HSE run on m-hafnium oxide, In_Hf-N_O associate, charge +3, spin 1/2, on the O site with 3 Hf at a mean 2.08 Å, about C1 symmetry, nucleus: O with 1 N at 1.37 Å and 3 Hf at 2.24 to 2.38 Å, 1.37 Å from the atom with the most spin finished: ¹⁷O isotropic hyperfine coupling constant = -13.3 MHz, uniaxial hyperfine constant b of the oxygen-17 nucleus (A∥ = a + 2b) = -21.3 MHz, eQV_zz/h at the ¹⁷O nucleus = -12.3 MHz, η_EFG = 0.40, spin-up minus spin-down electron count in the atom's Voronoi cell = 0.108 electrons, spin-up minus spin-down s occupation in the atom's PAW sphere = 0.002 electrons